With GGA-PBEsol, we obtain for the (001) surface of VNiGe (Pnma) (3.5 Å film) a surface energy of 2.05 J/m².